First-principles data

nickel in Fm-3m, densely packed, square-faceted A step on the (111) facet, no reconstruction, monolayer-high by LDA on rescaled PBEsol geometries (remark: the same calculation in r2SCAN+rVV10 missed its lab check; not resolved from 1) => step energy per unit length relative to that of the close-packed B step (triangular microfacet), as a ratio 1.05